Simulation summary

Compound; Symmetry; Method; Calculated energy band gap [eV]
GaNaH4; No. 63; r2SCANh; 6.01
SnAuAc; No. 216; HSE06; 0.00